At the r2SCAN ΔSCF on r2SCAN+rVV10 geometries level, a surface Ti atom (bonded to 5 N, and to Si of the adsorbate; level with the adsorbate-free surface's top heavy atom) beside intact adsorbed SiH3 on bare TiN(100) (coverage 0.86 per nm²) (remark: its lab check passed, but had no case like this; its calibration, in a metal, may not carry over) shows a core-level Ti 2p3/2 binding energy (from the Fermi level, calibrated to one measured line) of 454.86 eV.